CuPt-ordered GaAlAs2 in R3m, (11-20) surface, 8.0 Å film | PET-MAD-S 1.6 (machine-learned potential) | E_surf 0.77 J/m^2
Na3As-type sodium antimonide (10-11), 8.3 Å film | MACE-MPA-0+D3(BJ) (machine-learned potential) | E_surf 0.55 J/m^2
NiAuLi2O4 (100) in I-4m2, 4.3 Å film | MACE-MPA-0 (machine-learned potential) | E_surf 0.58 J/m^2
ordered Ge0.5Si0.5O2 (010) in Cmmm, 12.3 Å film | LDA (remark: doubtful: it includes the strain energy of another functional's geometry) | E_surf 1.49 J/m^2
HfMgN2 (110) in I-42d, 8.6 Å film | GGA-PBE | E_surf 1.76 J/m^2
Si2CGe (11-20) in R3m, 5.1 Å film | r²SCAN (remark: doubtful: it includes the strain energy of another functional's geometry) | E_surf 0.87 J/m^2
Ru2CoNi in Pmmm, (110) surface, 4.2 Å film | SevenNet-l3i5 (machine-learned potential) | E_surf 1.98 J/m^2
Heusler TiFe2Sn in Fm-3m, (110) surface, 8.4 Å film | GGA-PBEsol (remark: doubtful) | E_surf 2.32 J/m^2
Al2GaNP2 (100) in I-4m2, 7.3 Å film | r²SCAN+D3(BJ) (remark: doubtful: it includes the strain energy of another functional's geometry) | E_surf 1.08 J/m^2
PdSeS (001) in P21/c, 5.7 Å film | RPBE (remark: doubtful: it includes the strain energy of another functional's geometry) | E_surf 0.38 J/m^2
fcc Ir in Fm-3m, (001) surface, 9.6 Å film | vdW-DF-C09 (remark: doubtful: it includes the strain energy of another functional's geometry) | E_surf 3.94 J/m^2
HfSnSe4 in I41/a, (001) surface, 13.7 Å film | LDA (remark: doubtful: it includes the strain energy of another functional's geometry) | E_surf 0.63 J/m^2
LiRh in P-6m2, (11-20) surface, 6.6 Å film | GGA-PBE (remark: doubtful: it includes the strain energy of another functional's geometry) | E_surf 1.54 J/m^2
AgLaO2 (11-20) in R-3m, 7.7 Å film | PBE+D3 (remark: doubtful: it includes the strain energy of another functional's geometry) | E_surf 0.88 J/m^2
TiO2 in P6222, (10-11) surface, 7.8 Å film | Buckingham (force field) | E_surf 0.36 J/m^2; vs experiment: TiO2 (rutile, P42/mnm): mean surface energy 2.2 J/m² (anhydrous surface)
sinoite (disilicon dinitride oxide), (110) face, 9.4 Å film | PET-OMat-S (machine-learned potential) | E_surf 1.87 J/m^2
InTiZrN (11-20) in P-6m2, 8.0 Å film | SevenNet-0 (machine-learned potential) | E_surf 1.42 J/m^2
Ti3CN2 in C2/m, (100) surface, 9.0 Å film | r²SCAN | E_surf 3.53 J/m^2
FeMgO2 (11-20) in R-3m, 7.4 Å film | GGA-PBEsol | E_surf 1.73 J/m^2
Mo2W (010) in Fmmm, 8.9 Å film | r²SCAN | E_surf 3.17 J/m^2
BaCuRuAs2 in I-4m2, (100) surface, 6.2 Å film | r²SCAN+rVV10 (remark: doubtful: it includes the strain energy of another functional's geometry) | E_surf 0.97 J/m^2
TiW in Cmmm, (100) surface, 6.3 Å film | MACE-MPA-0 (machine-learned potential) | E_surf 2.52 J/m^2
Os2LuSi2 (100) in I4/mmm, 8.2 Å film | PET-MAD-S 1.6 (machine-learned potential) | E_surf 2.65 J/m^2
NiCoGeSi (100) in P21, 9.2 Å film | PET-OMat-S (machine-learned potential) | E_surf 1.12 J/m^2